DFT results

| formula | space group | system | functional | remark | result |
|---|---|---|---|---|---|
| Mg5Ti3 | I4/mmm | - | rev-vdW-DF2 | - | volume 19.5 A^3/atom |
| Ge₃Pb₁₁ | R3m | - | TM | doubtful: it includes the strain energy of another functional's geometry | E_f 0.44 eV per atom |
| ScCu₂Al₃ | P6/mmm | - | DFT (PBEsol) | - | average DOS within approximately ±0.2 eV of the Fermi level 0.290 states/eV per atom; VRH shear modulus G 78.06 GPa; isotropic Young's modulus in the Voigt–Reuss–Hill (VRH) scheme 189.3 GPa; C11 199.0 GPa; C12 51.48 GPa; C13 63.97 GPa |
| K2HgSiSe4 | I-42m | - | DFT (LDA) | - | mh* (harmonic average over directions) 0.942 m₀ |
| B₂AsSb | P-4m2 | +3% shear, axes [100] and [001] | evGW0@PBEsol | - | calculated Eg 1.24 eV |
| ordered CaAl₀.₅Ga₀.₅TaO₅ | C2 | - | DFT (r2SCAN) | - | a 6.740 angstrom; b 8.999 angstrom; unit cell dimension c 7.395 angstrom; density 5.677 g/cm^3; mean nearest-neighbor separation 1.901 angstrom; β (conventional cell) 114.3 deg |
| MgLa2 | I4/mmm | - | DFT (PBEsol) | - | average DOS within approximately ±0.2 eV of the Fermi level 1.188 states/eV per atom; Fermi velocity averaged over the Fermi surface 3.476 10⁵ m/s; direction-averaged Drude plasma frequency 4.348 eV; Drude plasma frequency for light polarized in the basal plane 4.676 eV; intraband plasma frequency ωp (E ∥ c) 3.604 eV; directionally averaged resistivity–mean free path product 11.74 10⁻¹⁶ Ω m² |
| InGa2AlP4 | P-42m | +1% biaxial strain in the (001) plane, other dimensions held | GFN1-xTB (tight binding) | - | E(ε) − E(0) 2.214 meV atom⁻¹; ⟨σ∥⟩ (tension positive) 1.512 GPa |
| C15 TaV₂ | Fd-3m | - | DFT (PBEsol) | - | EPC constant λ 0.806; 300 K electron mean free path 1.571 nm |
| InGaAs2 | Cm | - | DFT (PBEsol) | - | E_f -0.24 eV per atom |
| K₂SiCl₆ | Fm-3m | - | DFT (PBEsol) | - | electron effective mass m* 0.53 m₀ |
| CaCdZn2S4 | Amm2 | +0.75% uniaxial strain along [100] | DFT (PBEsol) | - | lowest ω_opt(Γ) (< 0 if imaginary) 46.14 1/cm; relative permittivity εr (electronic contribution, averaged over directions) 5.671; n∞ (orientational average) 2.381 |